SnB2S4 (Cccm)
functional: r2SCAN
remark: has imaginary modes; without LO-TO splitting
top zone-centre optical mode: 780 1/cm

FeSi4P4 (P1), at 600 K
functional: r2SCAN
κ_lat (a axis): 20 W m-1 K-1
b-axis lattice thermal conductivity: 19 W m-1 K-1
c-axis phonon thermal conductivity kph: 20 W m-1 K-1

Ge2TeSe (R3m)
functional: r²SCAN and r²SCAN+rVV10
ε(0): 23

monoclinic sodium hexafluoronickelate(III) (Na₃NiF₆) (P2₁/c, No. 14)
functional: r²SCAN+U
average on-site force constant of Na: 58 N/m
average on-site force constant of Ni: 400 N/m
average on-site force constant of F: 107 N/m

orthorhombic nickel monoboride (NiB) (Cmcm, No. 63), at 300 K
functional: r2SCAN
remark: metallic, and in good metals electrons carry most of the heat; the lattice part leaves out scattering by electrons, so may be too high
κe (Wiedemann–Franz, 300 K): 75 W m-1 K-1
phononic part of the thermal conductivity: 24 W m-1 K-1
phonon thermal conductivity of the isotopically pure crystal: 26 W m-1 K-1
lattice thermal conductivity at a grain size of 100 nm: 15 W m-1 K-1
thermal diffusivity α (lattice only): 6.1 mm²/s
isochoric heat capacity per unit volume: 3.89 MJ/(m³ K)
heat-capacity-weighted anharmonic phonon linewidth as a percentage of frequency: 0.94
experiment: thermal conductivity = 21.9 W/(m K)

WMn2B4 (Immm)
functional: r2SCAN
square root of the per-axis mean-square displacement (MSD) of W at 0 K: 0.025 Å
square root of the per-axis mean-square displacement (MSD) of Mn at 0 K: 0.036 Å
square root of the per-axis mean-square displacement (MSD) of B at 0 K: 0.053 Å

monoclinic AsMg₂P₃Si₂ (C2, No. 5)
functional: r2SCAN
max. thickness-shear k²: 1.2 %
maximum effective transverse piezoelectric coefficient e31,f: 0.28 C m⁻²
highest figure of merit for piezoelectric energy harvesting: 0.9 GPa

monoclinic AgO₈S₂Zn (C2/m, No. 12)
functional: PBEsol+U
electronic dielectric constant: 6.21
ionic dielectric constant: 5.62
refraction index: 2.49
linear birefringence: 0.955
sub-bandgap reflectance: 0.183
electronic polarizability volume: 22.6 Å³ per formula unit

triclinic F₆NiV (P1̄, No. 2)
functional: r²SCAN+U
square root of the per-axis mean-square displacement (MSD) of Ni at 298 K: 0.084 Å
square root of the per-axis mean-square displacement (MSD) of V at 298 K: 0.077 Å
square root of the per-axis mean-square displacement (MSD) of F at 298 K: 0.110 Å

CaBr2·6H2O (P321)
functional: r²SCAN and r²SCAN+rVV10
remark: signs depend on the cell's orientation
ionic contribution to the electro-optic coefficient r41: 0.79 pm/V
ionic contribution to the electro-optic coefficient r11: -0.46 pm/V

zincblende boron arsenide
functional: r2SCAN
remark: signs depend on the cell's orientation
piezoelectric matrix element e14 (stress-charge form): -0.19 C m⁻²

Pb2NdAl3O8 (Pn-3m)
functional: r2SCAN
remark: without LO-TO splitting
top zone-centre optical mode: 973 1/cm

Ga2SbP (I-42d)
functional: HSE06+SOC
intrinsic σ/τ along the a axis at 900 K: 0.00088 ×10¹⁸ per Ω m s
c-axis electrical conductivity per relaxation time σ/τ of the undoped material at 900 K: 0.00077 ×10¹⁸ per Ω m s

orthorhombic AlCa₃Sb₃ (Pnma, No. 62)
functional: r²SCAN+rVV10
square root of the per-axis mean-square displacement (MSD) of Ca at 298 K: 0.111 Å
square root of the per-axis mean-square displacement (MSD) of Al at 298 K: 0.103 Å
square root of the per-axis mean-square displacement (MSD) of Sb at 298 K: 0.099 Å

rhombohedral B₂O₆Sr₂V (R3̄m, No. 166)
functional: r²SCAN+U
remark: has imaginary modes
wavenumber of the most imaginary phonon mode: -54 1/cm
ω_max: 1368 1/cm
highest longitudinal-optic mode frequency at the Brillouin zone centre: 1367 1/cm

orthorhombic GaNTi₃ (Cmcm, No. 63)
functional: r2SCAN
a-axis plasma energy: 5.2 eV
ħω_p,b: 1.9 eV
plasma frequency ωp along c: 3.3 eV

B2 rhodium aluminide (Pm3̄m, No. 221)
functional: r2SCAN
zero-point volume expansion: 0.49 % of volume
volume V at T = 300 K: 13.33 Å³/atom
ρ(300 K): 8.09 g/cc
static bulk modulus B0: 214 GPa
bulk modulus K at T = 0 K: 210 GPa
bulk modulus K at T = 300 K: 206 GPa
experiment: density = 8.1 g/cm³ (X-ray)

trigonal BaO₆SbTa (P3̄1c, No. 163), p-type transport
functional: r²SCAN+SOC
thermoelectric power (TEP) at 600 K with doping of 1e+18 per cubic centimetre: 766 μV/K
thermoelectric power (TEP) at 600 K with doping of 1e+19 per cubic centimetre: 568 μV/K
thermoelectric power (TEP) at 600 K with doping of 1e+20 per cubic centimetre: 372 μV/K
thermoelectric power (TEP) at 600 K with doping of 1e+21 per cubic centimetre: 188 μV/K

monoclinic O₇Sc₂Te₂ (C2/c, No. 15)
functional: HSE06
electronic dielectric constant: 3.76
refraction index: 1.94
linear birefringence: 0.063
sub-bandgap reflectance: 0.102
electronic polarizability volume: 19.2 Å³ per formula unit

orthorhombic potassium peroxide (K₂O₂) (Cmce, No. 64), p-type transport
functional: r²SCAN+SOC
remark: The holes are so heavy that they may hop rather than move in bands, which the calculation assumes
thermoelectric power (TEP) at 300 K with doping of 1e+18 per cubic centimetre: 815 μV/K
thermoelectric power (TEP) at 300 K with doping of 1e+19 per cubic centimetre: 617 μV/K
thermoelectric power (TEP) at 300 K with doping of 1e+20 per cubic centimetre: 420 μV/K
thermoelectric power (TEP) at 300 K with doping of 1e+21 per cubic centimetre: 236 μV/K

orthorhombic DyO₃V (Pnma, No. 62)
functional: r²SCAN+U
square root of the per-axis mean-square displacement (MSD) of Dy at 298 K: 0.064 Å
square root of the per-axis mean-square displacement (MSD) of V at 298 K: 0.056 Å
square root of the per-axis mean-square displacement (MSD) of O at 298 K: 0.072 Å

low-temperature 2H-barium manganite
functional: r²SCAN+U and HSE06
band center of the strongest IR absorption: 386 1/cm
highest infrared intensity among the vibrational modes: 1740 km/mol
sum of infrared (IR) band intensities: 3761 km/mol
max. polar LO freq.: 689 1/cm

tetragonal Bi₃O₂Se₃ (I4/mmm, No. 139)
functional: r²SCAN+rVV10
enthalpy of formation: -0.8 eV per atom

CuAlGeS4 (I-4)
functional: r2SCAN
average on-site force constant of Cu: 65 N/m
average on-site force constant of Al: 200 N/m
average on-site force constant of Ge: 254 N/m
average on-site force constant of S: 161 N/m